First-principles data

[PBEsol on HSE06 geometries] wurtzite AlN, calcium-lithium pair (Ca_Al–Li_Al), charge 0, spin 1/2, about C1 symmetry, nucleus: Li with 4 N at 1.87 to 2.04 Å, part of the defect, 2.04 Å from the atom with the most spin: ⁷Li Fermi contact coupling A_iso = -1.31 MHz, anisotropic ⁷Li hyperfine constant b (A∥ = a + 2b) = -2.27 MHz, Voronoi spin population of the atom = 0.051 electrons